Task: estimate the r²SCAN result for cubic FeRuIrAl (space group No. 216).
Answer: interband ε2 (0.5 eV) 26, interband ε2 (0.75 eV) 13, interband ε2 (1 eV) 16, interband ε2 (1.25 eV) 12, interband ε2 (1.5 eV) 11 and interband ε2 (2 eV) 28

Q: What does r²SCAN give for hexagonal LiAu6In (space group No. 187)?
A: The interband ε2 (3 eV) is 7.5 and the interband ε2 (5 eV) is 4.4.

Q: What does r²SCAN give for NdPd2Ge2 (space group I4/mmm)?
A: The interband ε2 (0.5 eV) is 40, the interband ε2 (0.75 eV) is 35, the interband ε2 (1 eV) is 23, the interband ε2 (1.25 eV) is 15, the interband ε2 (1.5 eV) is 12 and the interband ε2 (2 eV) is 7.9.

Q: What does r²SCAN give for Ca2Zn3AlGe4 (space group P-4m2)?
A: The interband ε2 (0.5 eV) is 20, the interband ε2 (0.75 eV) is 14, the interband ε2 (1 eV) is 11, the interband ε2 (1.25 eV) is 11, the interband ε2 (1.5 eV) is 11 and the interband ε2 (2 eV) is 21.

Q: What does r²SCAN give for orthorhombic La3Cu2Ga9 (space group No. 71)?
A: The interband ε2 (3 eV) is 16 and the interband ε2 (5 eV) is 8.6.

Q: What does r²SCAN give for Ti4Zn3 (space group P6/mmm)?
A: The interband ε2 (0.5 eV) is 67, the interband ε2 (0.75 eV) is 50, the interband ε2 (1 eV) is 30, the interband ε2 (1.25 eV) is 18, the interband ε2 (1.5 eV) is 20 and the interband ε2 (2 eV) is 21.

Q: What does r²SCAN give for orthorhombic CaRhAu (space group No. 74)?
A: The interband ε2 (0.5 eV) is 67, the interband ε2 (0.75 eV) is 41, the interband ε2 (1 eV) is 39, the interband ε2 (1.25 eV) is 36, the interband ε2 (1.5 eV) is 26 and the interband ε2 (2 eV) is 18.

Q: What does r²SCAN give for tetragonal ScHf2Zn3 (space group No. 123)?
A: The interband ε2 (3 eV) is 13 and the interband ε2 (5 eV) is 7.0.

Task: estimate the r²SCAN result for orthorhombic Ag5Bi (space group No. 65).
Answer: interband ε2 (0.5 eV) 66, interband ε2 (0.75 eV) 63, interband ε2 (1 eV) 41, interband ε2 (1.25 eV) 28, interband ε2 (1.5 eV) 22 and interband ε2 (2 eV) 14

Q: What does r2SCAN+rVV10 give for monoclinic Y6InAs2Se3 (space group No. 12)?
A: The interband ε2 (3 eV) is 7.5 and the interband ε2 (5 eV) is 7.3.

Q: What does r²SCAN give for CaRhZn2Ga (space group Imm2)?
A: The interband ε2 (3 eV) is 9.5 and the interband ε2 (5 eV) is 4.7.

Q: What does r²SCAN give for tetragonal ThOs2Si2 (space group No. 139)?
A: The interband ε2 (3 eV) is 11 and the interband ε2 (5 eV) is 11.

Q: What does r²SCAN give for cubic ZrCuAgIn (space group No. 216)?
A: The interband ε2 (3 eV) is 11 and the interband ε2 (5 eV) is 12.

Task: estimate the r²SCAN result for tetragonal Nb3MoMn2 (space group No. 123).
Answer: interband ε2 (0.5 eV) 113, interband ε2 (0.75 eV) 72, interband ε2 (1 eV) 57, interband ε2 (1.25 eV) 49, interband ε2 (1.5 eV) 38 and interband ε2 (2 eV) 27

Q: What does r²SCAN give for CaPd3Ge (space group P4mm)?
A: The interband ε2 (0.5 eV) is 27, the interband ε2 (0.75 eV) is 41, the interband ε2 (1 eV) is 40, the interband ε2 (1.25 eV) is 33, the interband ε2 (1.5 eV) is 23 and the interband ε2 (2 eV) is 20.

Q: What does r²SCAN give for tetragonal ZnGaSn (space group No. 107)?
A: The interband ε2 (0.5 eV) is 140, the interband ε2 (0.75 eV) is 119, the interband ε2 (1 eV) is 72, the interband ε2 (1.25 eV) is 59, the interband ε2 (1.5 eV) is 45 and the interband ε2 (2 eV) is 17.

Q: What does r²SCAN give for monoclinic Y6AlSe3S2 (space group No. 12)?
A: The interband ε2 (3 eV) is 5.2 and the interband ε2 (5 eV) is 5.9.

Q: What does r²SCAN give for Gd2Tl (space group P63/mmc)?
A: The interband ε2 (3 eV) is 11 and the interband ε2 (5 eV) is 7.5.

Task: estimate the r²SCAN result for ReAl6 (space group Cmcm).
Answer: interband ε2 (3 eV) 27 and interband ε2 (5 eV) 10

Task: estimate the r²SCAN result for monoclinic CaLa8Co2 (space group No. 12).
Answer: interband ε2 (0.5 eV) 75, interband ε2 (0.75 eV) 54, interband ε2 (1 eV) 42, interband ε2 (1.25 eV) 35, interband ε2 (1.5 eV) 29 and interband ε2 (2 eV) 23

Task: estimate the r²SCAN result for monoclinic Ba2Ag2In3 (space group No. 12).
Answer: interband ε2 (3 eV) 11 and interband ε2 (5 eV) 3.5

Task: estimate the r²SCAN result for Ca2Cu3InGa4 (space group P-4m2).
Answer: interband ε2 (3 eV) 9.1 and interband ε2 (5 eV) 5.6

Q: What does r²SCAN give for monoclinic VMnSi4 (space group No. 12)?
A: The interband ε2 (0.5 eV) is 19, the interband ε2 (0.75 eV) is 17, the interband ε2 (1 eV) is 12, the interband ε2 (1.25 eV) is 11, the interband ε2 (1.5 eV) is 12 and the interband ε2 (2 eV) is 12.

Task: estimate the r2SCAN+rVV10 result for tetragonal IrBi4 (space group No. 88).
Answer: interband ε2 (3 eV) 20 and interband ε2 (5 eV) 7.5